r2SCAN on r2SCAN+rVV10 geometries gives a Cl atom (bonded to Al) of intact adsorbed AlCl3 on clean MgO(100) (adsorbed at a surface density of 0.71 × 10¹⁴ per cm²) a ground-state QTAIM charge of Cl of -0.83 e, a Q_Bader of Cl (final state, incl. core-hole charge) of 0.00 e and a Bader electrons gained by the adsorbate upon core-hole creation (overestimates the charge transfer) of 0.10.
r2SCAN meta-GGA predicts that a Cl interstitial in orthorhombic NiSi [Pnma] (most stable site, Cl takes a site of Si and pushes that atom out, Cl next to 6 Ni and 3 Si, one Si atom moved from its own site to a site of Ni, host Ni displaced off the lattice sites) has a q_Bader(Cl) of -0.58 e and a Cl Bader volume of 15.6 Å³.
r2SCAN on r2SCAN+rVV10 geometries predicts that a Cl atom (bonded to Si, and to In of the surface) of intact adsorbed Si2Cl6 on amorphous InGaZnO4 with 6.9 OH per nm² (coverage 0.86 per nm²) (remark: one small patch, and a learned potential made the glass; the surface is metastable, as it has a lower form; at best metastable, as a reacted form is lower; a bond of the surface opens) has a ground-state QTAIM charge of Cl of -0.72 e, a Q_Bader of Cl (final state, incl. core-hole charge) of -0.02 e and a Bader electrons gained by the adsorbate upon core-hole creation (overestimates the charge transfer) of 0.17.
r2SCAN on r2SCAN+rVV10 geometries gives a surface Cl atom (bonded to Al of the adsorbate; 2.5 Å above the adsorbate-free surface's top heavy atom) beside reacted AlMe2(OiPr) (split into C4H10AlClO (with Cl from the slab, with no bond to the surface) and CH3 (on Si)) on Cl–Si(100)(2×1) with one Si–Cl bond per dimer atom (adsorbed at a surface density of 0.85 × 10¹⁴ per cm²) (remark: other products may be lower) a ground-state QTAIM charge of Cl of -0.82 e and a Q_Bader of Cl (final state, incl. core-hole charge) of 0.01 e.